At the r2SCAN level, hydrogen interstitial defect in amorphous In-Ga-Zn oxide of metal composition In:Ga:Zn = 2:1:3 (charge +1, hydroxyl O bonded to Zn at 2.03 Å and In at 2.16 and 2.41 Å, next O at 1.54 Å from H) (remark: a learned potential made the glass; this method's wavenumbers just missed their lab check) shows a harmonic O-H stretch wavenumber of 2636 cm-1, a O-H bond length of 1.019 Å and a Bader charge of H of 0.63 e.

According to r2SCAN, interstitial H in amorphous In-Ga-Zn oxide (In:Ga:Zn = 3:2:1) (charge +1, as a hydroxyl whose O is bonded to In at 2.15 Å, In at 2.19 Å, Zn at 2.42 Å, with the next O 1.75 Å from H) (remark: a learned potential made the glass; this method's wavenumbers just missed their lab check) has a harmonic O-H stretch wavenumber of 3321 cm-1, a O-H bond length of 0.985 Å and a Bader charge of H of 0.60 e.